Q: What does DD-RSH-CAM give for a Sc_Al center in cubic indium aluminum phosphide (InAl3P4) (P-43m, cubic) (alloy with ordered site occupancies)?
A: The shortest Sc–P bond length, q = 0 is 2.53 Å and the off-center distance of the Sc dopant, charge state 0 is 0.01 Å.